molybdenum trioxide (MoO3) in #7, (10-1) surface plane, outermost layer half a plane of O, subsurface O, from the bulk band edges
functional: r²SCAN
valence band maximum below the vacuum level: 8.5 eV
experiment: MoO3 (Pnma): ionisation energy 9.5 eV

AgZnPS4 in #33, Al substituting for Zn (AlZn)
functional: r2SCAN with HSE06 band edges
remark: further charges may be stable
ε(+/-) − E_v: 2.45 eV
E_c − ε(+/-): 0.95 eV
ε(-/3-) − E_v: 3.17 eV
E_c − ε(-/3-): 0.22 eV

Na4Ag2BiP in #38
functional: r²SCAN
calculated SOC-corrected minimum direct gap: 0.78 eV

(010) Mg2MnTe3 surface in #9, outermost layer MgMnTe2, subsurface Mg2Te2
functional: r2SCAN+rVV10
calculated electronic band gap of the surface: 2.40 eV

(010) MgTa2S4 surface in #44, outermost layer half a plane of Mg, subsurface 2 S
functional: r²SCAN
average surface stress (f_xx + f_yy)/2 (positive in tension): -0.5 N/m

(110) YGaO3 surface in #15, outermost layer O, subsurface Y
functional: r²SCAN
specific surface energy: 1.1 J/m2

TmOI in P4/nmm, interstitial H, in the growth that favours it most
functional: r2SCAN+rVV10 with HSE06 band edges
formation energy E_f of the defect with charge +1 for a Fermi level at the top of the valence band: 0.47 eV
formation energy E_f of the defect with charge 0 for a Fermi level at the top of the valence band: 2.74 eV
formation energy E_f of the defect with charge -1 for a Fermi level at the top of the valence band: 4.71 eV

aluminum nitride (AlN), Hf–B complex (HfAl–BAl)
functional: HSE06
total magnetic moment in charge state +2: 1 μB
total magnetic moment in charge state +1: 0 μB
total magnetic moment in charge state 0: 1 μB

orthorhombic zirconium(IV) nitride, Zr monovacancy (VZr), 4c lattice site at (0.23, 0.25, 0.85) in reduced coordinates
functional: HSE06
ε(2+/4-) − E_v: 0.80 eV
E_c − ε(2+/4-): 1.19 eV

(10-10) Ta4GaC3 surface in #194, outermost layer Ga (out of Ta2GaC2), subsurface 2 Ta (out of Ta4C2), 2 C (out of Ta2GaC2), Ta2Ga (out of Ta2GaC2), Ta2C2 (out of Ta4C2), Ta2C2 (out of Ta2GaC2) and Ta2GaC2
functional: r²SCAN
average surface stress (f_xx + f_yy)/2 (positive in tension): 4.2 N/m

rhombohedral AgBiSe2 in R-3m, Sn on Bi's site, in the growth that favours it most
functional: r2SCAN with HSE06 band edges
remark: further charges may be stable
formation energy E_f of the defect with charge -1 for a Fermi level at the top of the valence band: 0.75 eV

Ba3CrN3 in P63/m, (10-11) surface, ending in Ba over Ba and N
functional: r²SCAN
perpendicular relaxation of the outermost barium atoms away from the slab's central plane: -0.15 Å

barium hexafluorosilicate (BaSiF6) in #166, F monovacancy (VF)
functional: DD-RSH-CAM
ε(+/0) − E_v: 10.05 eV
E_c − ε(+/0): 4.42 eV
ε(0/-) − E_v: 10.82 eV
E_c − ε(0/-): 3.65 eV

(10-12) Ca6FeN5 surface in #193, outermost layer Ca, subsurface N, Ca, N, Ca and N
functional: r²SCAN
specific surface energy: 0.8 J/m2

(10-11) Ba3OS2 surface in #164, outermost layer half a plane of Ba, subsurface S, Ba and O, from the bulk band edges
functional: r2SCAN+rVV10
valence band maximum below the vacuum level: 3.9 eV

SrBiS2F in P4/nmm, Bi on Sr's site, in the growth that favours it most
functional: r2SCAN+rVV10 with HSE06 band edges
remark: further charges may be stable; By its imaginary polar vibration the perfect crystal would distort at 0 K, and these numbers are for the undistorted form
formation energy E_f of the defect with charge +1 for a Fermi level at the top of the valence band: -0.73 eV
formation energy E_f of the defect with charge 0 for a Fermi level at the top of the valence band: 0.49 eV